ordered AgTa0.5Nb0.5O3 (space group R32), (2+2) SL by PBEsol => heat of formation -1.99 eV per atom